DFT results

We ran RPBE molecular dynamics on one impact of a neutral 35 eV Ar atom on clean W(110) surface (θ_i = 0° from the normal, aim point 0.1 Å off the topmost W, impact parameter b = 0.10 Å (top W) and 1.48 Å (W, 2.1 Å deep), T_slab = 0 K) (remark: not checked against measurements; one trajectory, not a mean) and found that its residual broken-bond count in the slab is 0.00.
When one impact of a neutral 5 eV Cl atom on surface-fluorinated monoclinic HfO₂(1̄11) (F areal density 18.3 nm⁻²) (incident along the normal, on a line that passes 1.14 Å from F 1.0 Å above the top and 1.30 Å from Hf 0.5 Å below the top, slab at 0 K) is calculated with r2SCAN molecular dynamics (remark: not checked against measurements; one trajectory, not a mean), the number of the slab's bonds left broken (between the atoms that remain, after relaxing) is 1 and the number of new bonds in the slab (between the atoms that remain, after relaxing) is 0.00.
When one impact of a neutral 6.8 eV Xe atom on clean Pt(111) surface (30° off-normal incidence, aimed along a line 1.76 Å from one top-layer Pt atom and 1.02 Å from another, substrate temperature 0 K) is calculated with r2SCAN molecular dynamics (remark: not checked against measurements; one trajectory, not a mean), the residual broken-bond count in the slab is 0.00.
We ran r2SCAN molecular dynamics on one impact of a neutral 25 eV Ar atom on Si(100)-(2×1):Cl with one Cl per dimer Si atom (incident along the normal, aimed at a point 0.1 Å from the highest Si atom, on a line that passes 0.75 Å from Cl 1.9 Å above the top and 0.10 Å from Si at the top, slab at 0 K) (remark: not checked against measurements; a longer run might end differently; one trajectory, not a mean) and found that its number of the slab's bonds left broken (between the atoms that remain, after relaxing) is 2 and its number of new bonds in the slab (between the atoms that remain, after relaxing) is 2.